First-principles data

With r²SCAN, we obtain for an O atom (bonded to 3 In; 2.98 Å from the defect) at an O vacancy (charge 0; the missing O was bonded to 2 In and 2 Zn; nearest metals Zn at 1.5 Å, Zn at 1.9 Å, In at 1.9 Å, In at 2.4 Å and Ga at 3.5 Å) in InGaZnO4 (amorphous, quench rate = 270 K/ps) (remark: such values missed their lab check; a learned potential made the glass) an oxygen-17 quadrupolar coupling C_Q of 6.53 MHz and an electric field gradient asymmetry parameter of 0.45.